Simulation summary

orthorhombic calcium hafnium oxide(010) (Pnma, No. 62)
functional: HSE06, as a correction to r2SCAN
remark: from the mean of two faces 1.5 eV apart; about 1.2 eV more on a face of like energy
HSE06 ionisation potential (IP): 6.34 eV
HSE06 electron affinity: 0.19 eV

Cd<sub>2</sub>OF<sub>2</sub>(0001) (P-3m1, No. 164)
functional: HSE06, as a correction to r2SCAN+rVV10
HSE06 ionisation potential (IP): 8.33 eV
depth of the HSE06 conduction band edge below the vacuum level at the most stable surface: 5.94 eV